Cu₆Ni [C2/m], (100) surface, 8.4 Å thick by r²SCAN (remark: doubtful: it includes the strain energy of another functional's geometry) => surface formation energy 1.76 J/m^2
CuLuS₂ [P3m1], (112̄0) surface, 5.7 Å thick by GGA-PBE => EA 3.24 eV
Cu₂Co [C2/m], (110) surface, 7.1 Å thick by r²SCAN => electronic density of states near the Fermi level (within about 0.2 eV) 0.526 states/eV per atom, spin polarization near EF -44.08 %, highest spin magnetic moment among all atomic sites 2.037 Bohr magnetons
cassiterite (SnO₂), (001) surface, 6.5 Å thick by GGA-PBE => surface formation energy 1.64 J/m^2